DFT results

amorphous HfO2 with 6.7 OH/nm², reaction O-[C3H9Si]* + GaMe3 → O-GaMe2* + [C3H9Si]Me (GaMe3 = trimethylgallium) at a full inhibitor layer of (dimethylamino)trimethylsilane (bound by SiMe3(NMe2) + H* → SiC3H9* + C2H7N; 2.5 per nm²), 1.19 nm² supercell, gas pressure 10 Pa; transition-state theory on rev-vdW-DF2//r2SCAN+rVV10 (remark: not checked against measurements; one patch of a glass that a learned potential made; with estimated vibrations); log10 of the rate constant from the adsorbed state in s⁻¹ at 250 °C: -9.3